DFT results

Compound	Space group	System	Theory	Remark	Result
Ta4N3	No. 139	aluminum interstitial migration, vacancy-ordered rock-salt structure	RPBE on r2SCAN geometries	not checked against measurements	Em in the (001) plane 2.89 eV; upper bound on the 3D migration barrier 3.92 eV; dissolution energy of Al at the rate-limiting saddle point (reference: bulk aluminum) 8.54 eV
zinc-blende ZnS	F-43m	Be migration by the vacancy mechanism, path: the lowest for long-range travel, on Zn's site, paired with a vacancy of Zn, charge -2	GGA-PBEsol	not checked against measurements	diffusion energy barrier 1.65 eV; migration volume (positive if pressure raises the barrier) 3.8 Å^3; dE_m/dε for in-plane biaxial strain, (001) plane (ε > 0 in tension, min. over orientations) -56 meV/%; rate of change of the diffusion barrier with equibiaxial tensile strain in the (001) plane, highest value over orientations 31 meV/%; smallest signed change in migration barrier per unit tensile strain over all orientations, uniaxial stress along [110] -41 meV/%; maximum strain derivative of the migration barrier over orientations, uniaxial stress along [110] (tensile strain positive) 31 meV/%
Ta2AlC	No. 194	molybdenum interstitial migration	PBEsol on r2SCAN geometries	not checked against measurements	Em in the (001) plane 0.99 eV; upper bound on the 3D migration barrier 8.40 eV; dissolution energy of Mo at the rate-limiting saddle point (reference: bulk molybdenum) 3.78 eV
TaN	No. 189	hafnium diffusion by exchange with a vacancy, on Ta's site, paired with a vacancy of Ta	RPBE on r2SCAN geometries	not checked against measurements; activation energies built on it missed their lab check	Em in the (001) plane 3.43 eV; upper bound on the 3D migration barrier 3.79 eV; energy of the highest solute–vacancy exchange transition state above the lowest-energy solute–vacancy pair 2.86 eV